Calculations on a substitutional tin impurity at the zirconium site (next to 3 S and 3 Se) in a sheet of Zr2TiS3Se3 (1 in 6) with DFT-r2SCAN yield an a of 3.684 angstrom, a cell length b of 19.09 angstrom, a thickness d from the bottommost to the topmost atom of 3.277 angstrom, a mean dopant–neighbour distance over the 6 closest atoms of 2.638 angstrom and a change in the in-plane area per atom of 0.366 %. With PET-OMAD-S (machine-learned potential), we obtain for a (0001)-oriented Mg4Rh2Ag3 surface (space group P-3m1, no. 164) (8.4 Å film) a surface energy per unit area of 1.23 J/m2. Calculations on Co5Al (space group P-62m, no. 189) with DFT-r2SCAN yield a theoretical electronic band gap of 0.00 eV. With HSEsol, we obtain for a (100)-oriented film of NiAu2In (about 8 Å thick ({110} on the underlying tetragonal axes), with Sn for the outermost In) (remark: doubtful) a density of electronic states g(E) within roughly 0.2 eV on either side of the Fermi level of 0.290 states/eV per atom. Calculations on In6TaVO8 (space group Pmm2, no. 25) with DFT-HSE06 yield a theoretical electronic band gap of 1.88 eV. Calculations on C substituting for O in delafossite PdCoO2 (space group R-3m) (1 in 14) with DFT-r2SCAN yield an a of 2.821 angstrom, a cell parameter along the c axis of 17.85 angstrom, a mean dopant–neighbour distance over the 4 closest atoms of 1.880 angstrom and a per-atom volume change ΔV/V_0 of 0.183 %. Calculations on a substitutional tungsten impurity at the molybdenum site in HfZr2MoC4 (space group R3m, no. 160) (1 in 4) with DFT-PBEsol (remark: doubtful: the cells may differ in a second way, such as a distortion that only some of them made, so their differences needn't come from the stated change) yield a substitution energy E_sub of -0.09 eV. Calculations on a (001)-oriented film of Y6Ru5Ag (about 7 Å thick ({110} on the underlying cubic axes), with Rh for the outermost Ru) with HISS (remark: doubtful) yield a density of electronic states g(E) within roughly 0.2 eV on either side of the Fermi level of 0.474 states/eV per atom. With DFT-HSE06, we obtain for Nb2WSi6 (space group C222, no. 21) a bulk elastic modulus of 208 GPa. Calculations on a (100) film of KGeF3 (about 14 Å thick (on the ordered crystal's own axes), with Cs for the outermost K) with DFT-HSE06 yield an IP of 5.11 eV. With HSEsol+SOC, we obtain for Ca4LaY3Ir4Zn4 (space group C2, no. 5) a theoretical electronic band gap of 0.00 eV. With DFT-r2SCAN, we obtain for a neutral Mg vacancy in SrMg3Ag2 (space group P6/mmm) (36-atom cell) a density of electronic states g(E) within roughly 0.4 eV on either side of the Fermi level of 0.492 states/eV per atom.